Calculations on YLu2TaO7 (space group Cmcm) (+2.25% biaxial strain in the (001) plane) with DFT (r2SCAN) yield a calculated VBM–CBM gap of 3.7 eV.
Calculations on indium(III) telluride (In2Te3) (space group Cmc2_1, orthorhombic) (+1% biaxial strain in the (001) plane, other dimensions held) with HSE06+D3 yield an average nearest-neighbor distance ⟨dNN⟩ of 2.811 Å, a smallest first-neighbour distance of tellurium of 2.749 Å and a distance from tellurium to the furthest atom in its first coordination sphere of 3.083 Å.